* (010) Ir3Pt surface (Pmmn), t_film = 5.8 Å: DFT (PBE) (remark: doubtful: it includes the strain energy of another functional's geometry) E_surf 2.63 J m-2
* (110) CoAuCuIn surface (F-43m), t_film = 4.3 Å: MACE-MPA-0 (machine-learned potential) E_surf 0.84 J m-2
* (11-20) SrBi2O6 surface (P-31m), t_film = 5.6 Å: DFT (PBEsol) E_surf 0.92 J m-2
* (11-20) Pb2SSe surface (R-3m), t_film = 4.3 Å: SevenNet-l3i5 (machine-learned potential) E_surf 0.16 J m-2
* (100) InGa2PAs2 surface (Imm2), t_film = 8.1 Å: DFT (PBEsol) E_surf 0.65 J m-2
* (001) Ag surface (Fm-3m), t_film = 6.2 Å: r2SCAN meta-GGA E_surf 1.02 J m-2 [lab value: Ag (Fm-3m): mean surface energy = 1.14 J/m² (crystal-vapor)]
* (110) InLiO surface (P4/mmm), t_film = 10.4 Å: WC (remark: doubtful: it includes the strain energy of another functional's geometry) E_surf 0.44 J m-2
* (11-20) w-AlN surface, t_film = 9.4 Å: MACE-MPA-0 (machine-learned potential) E_surf 2.12 J m-2
* (100) Ga2AlAs2Sb surface (Pmn21), t_film = 4.1 Å: PET-OMAD-S (machine-learned potential) E_surf 0.54 J m-2
* (100) GeSiO4 surface (Pmn21), t_film = 8.4 Å: PET-OMAD-S (machine-learned potential) E_surf 2.22 J m-2
* (001) Ni2Cu3 surface (C2/m), t_film = 8.0 Å: DFT (PBE) E_surf 2.26 J m-2
* (11-20) AlCu surface (P-6m2), t_film = 12.4 Å: vdW-DF-cx (remark: doubtful: it includes the strain energy of another functional's geometry) E_surf 1.56 J m-2
* (100) YTaO4 surface (I-4m2), t_film = 4.0 Å: SevenNet-l3i5 (machine-learned potential) E_surf 0.57 J m-2
* CdHgSSe (P3m1), (11-20) surface, 4.2 Å film: PET-MAD-S 1.6 (machine-learned potential) E_surf 0.24 J m-2
* B2 HfRu (Pm-3m), (110) surface, 6.8 Å film: PET-MAD-S 1.6 (machine-learned potential) E_surf 2.68 J m-2
* ZrMoIr2Si2 (Pmc21), (010) surface, 21.7 Å film: MACE-MPA-0 (machine-learned potential) E_surf 2.35 J m-2
* (101) CoSn2 surface (I4/mcm), t_film = 10.2 Å: DFT (PBEsol) E_surf 0.94 J m-2
* (010) TiRuO4 surface (Cmmm), t_film = 6.7 Å: revPBE (remark: doubtful: it includes the strain energy of another functional's geometry) E_surf 0.37 J m-2
* (110) HfWCo surface (Fmmm), t_film = 8.5 Å: DFT (PBEsol) E_surf 2.79 J m-2
* (11-20) NiCo2Si6 surface (P-3m1), t_film = 7.5 Å: DFT (PBEsol) E_surf 1.87 J m-2
* (10-11) ilmenite-type ZnSnO3 surface (R-3), t_film = 8.8 Å: MACE-MPA-0+D3(BJ) (machine-learned potential) E_surf 1.89 J m-2
* (11-20) FePd surface (R-3m), t_film = 6.7 Å: DFT (PBEsol) E_surf 2.06 J m-2
* HfZrAs4 (Pmn21), (100) surface, 5.5 Å film: MACE-MPA-0 (machine-learned potential) E_surf 1.25 J m-2
* (100) CsCNO surface (Pnma), t_film = 11.7 Å: PBE+D4 (remark: doubtful: it includes the strain energy of another functional's geometry) E_surf 0.15 J m-2
* (11-20) ScHgGaO4 surface (R3m), t_film = 6.7 Å: DFT-LDA (remark: doubtful: it includes the strain energy of another functional's geometry) E_surf 0.93 J m-2
* (100) Fe2CoNi surface (I-4m2), t_film = 5.2 Å: DFT (PBEsol) E_surf 2.78 J m-2
* Zn5S2Se2Te (Imm2), (100) surface, 8.0 Å film: r2SCAN+D3(BJ) (remark: doubtful: it includes the strain energy of another functional's geometry) E_surf 0.54 J m-2
* (110) SrZn2N2 surface (P2/m), t_film = 10.2 Å: vdW-DF (remark: doubtful: it includes the strain energy of another functional's geometry) E_surf 0.33 J m-2
* collapsed tetragonal CaFe2As2 (I4/mmm), (101) surface, 7.3 Å film: PET-OMat-S (machine-learned potential) E_surf 1.04 J m-2
* (11-20) In4AlAs5 surface (R3m), t_film = 6.4 Å: DFT (PBEsol) E_surf 0.61 J m-2
* (001) MnP-type NiSi surface, t_film = 11.2 Å: r2SCAN meta-GGA (remark: doubtful: it includes the strain energy of another functional's geometry) E_surf 1.99 J m-2
* (110) TiSnSe4 surface (Imma), t_film = 7.8 Å: DFT (PBE) (remark: doubtful: it includes the strain energy of another functional's geometry) E_surf 0.19 J m-2